At the RPBE at r2SCAN's lattice level, F on O's site next to interstitial H in MgO (space group Fm-3m) (charge 0, C3v symmetry) shows a mean distance from H to 3 Mg neighbours (for the defect's H) of 1.755 Å and a bond length F-H (at the defect) of 1.890 Å.